{"formula": "MgRu₂Ge₂", "sg": "P4/mbm", "case": "Ru_Mg× defect, 30-atom cell, from the pure elements", "xc": "hybrid DFT (HSE06)", "remark": "doubtful: it includes the strain energy of another functional's geometry", "energy of formation [eV]": 0.44}
{"formula": "HgZnSTe", "sg": "I212121", "case": "neutral Zn vacancy, 32-atom cell, from the pure elements", "xc": "PET-OMat-S (machine-learned potential)", "energy of formation [eV]": 2.02}